Computed values

Formula	Case	Theory	Remark	E_vac(modified) − E_vac(unmodified), each relative to the potential deep in the slab [eV]
rearranged fluorinated hex-La2O3(0001) with F, F-substituted at 3.3 O per nm² (2 F per O)	lateral cell area of 1.20 nm²	r2SCAN+rVV10	a rebuilt layer, which a real surface needn't reach; the slab may be too thin	0.39
α-quartz SiO2(10-10) with 7.6 vicinal silanols per nm², after adsorbing 4.6 HCl per nm²	lateral cell area of 1.31 nm²	HSE06//r2SCAN+rVV10	-	0.30
diamond(111), with one H on each top C atom, after replacing 13.7 H per nm² by Cl	0.88 nm² cell	HSE06//r2SCAN+rVV10	r2SCAN+rVV10 missed its lab check on level shifts; this coverage is unstable against its neighbours, or a lower structure was missed	3.51
initially bare InP(110), after adsorbing 1.4 Cl per nm²	1.47 nm² cell	r2SCAN+rVV10	a rebuilt layer, which a real surface needn't reach; this method missed its lab check on level shifts	0.57
initially clean (0001) facet of α-phase Al2O3 with HF adsorbed to a surface density of 7.3 × 10¹⁴ molecules/cm²	lateral cell area of 1.37 nm²	HSE06//r2SCAN+rVV10	a rebuilt layer, which a real surface needn't reach	0.93
Si(110), with one H on each top Si atom, after replacing 0.8 H per nm² by I	1.25 nm² cell	rev-vdW-DF2//r2SCAN+rVV10	r2SCAN+rVV10 missed its lab check on level shifts	0.16
HF-dosed m-WO3(001), initially clean, at an uptake of 1.8 HF nm⁻²	lateral cell area of 1.08 nm²	r2SCAN+rVV10	-	0.10
GaN(0001), with three F for every four top Ga atoms, after replacing 1.9 N per nm² by 3 F each	lateral cell area of 1.05 nm²	r2SCAN+rVV10	the polar slab has an unscreened field	-0.21
Ge(111) bearing one H per top Ge atom, following adsorption of 4.8 HCl per nm²	lateral cell area of 1.25 nm²	rev-vdW-DF2//r2SCAN+rVV10	a rebuilt layer, which a real surface needn't reach; r2SCAN+rVV10 missed its lab check on level shifts	0.73
HF/fluorinated anatase TiO2(001) at 3.1 HF per nm², with 4.7 terminal F per nm²	lateral cell area of 1.28 nm²	RPBE//r2SCAN+rVV10	a rebuilt layer, which a real surface needn't reach	-0.57